First-principles data

RPBE at r2SCAN's lattice run on silicon, S–Te complex (S_Si–Te_Si), charge state +1, approximately C_3v symmetry finished: average S–Si bond length (3 bonds of the defect S, 64-site supercell, single k-point) = 2.305 angstrom
r2SCAN run on amorphous indium zinc oxide with an atomic In:Zn ratio of 5:1, metal with a share of the trapped electrons at an O vacancy (charge 0) (remark: such values missed their lab check, which had only other elements; a learned potential made the glass; most sites may ionize in a larger cell; some sites aren't minima in HSE06; some sites include a lasting rearrangement of the glass) finished: mean magnitude of the ¹¹⁵In quadrupolar coupling constant C_Q over the 7 sites coordinated by 5 O = 219 MHz
B3LYP-D4/C-PCM run on third transition state of Ga-P bond oxidation in a Ga(OH)2(H2O)-PH2 cluster representing GaP, by H2O2 in water, 6 further explicit waters, etchant at 1 mol/L, multistep oxidation; at this point: P-O forms, Ga-P breaks, O-O breaks and H transfer finished: distance between the central Ga and the leaving P = 2.926 angstrom, imaginary frequency (absolute value) = 583 cm-1
PBEsol run on α-cristobalite SiO2(101) with a single-silanol density of 4.9 nm⁻², band of the skeletal bend at N bonded to two C, Hf and Mg (mixed with the Hf-N stretch of N bonded to two C, Hf and Mg; one mode per cell) at the reacting site after the step Mg-O-H* + Hf(NMe2)4 → Mg-O-Hf(NMe2)3* + HNMe2 (earlier: MgCp2 binds at O-H and loses Cp as CpH, then H2O replaces the grafted group's Cp with OH, releasing CpH), 1.6 nm² per periodic cell (remark: such values missed their lab check in r2SCAN+rVV10; the product may have lower forms) finished: harmonic vibrational wavenumber ν̃ = 477 cm-1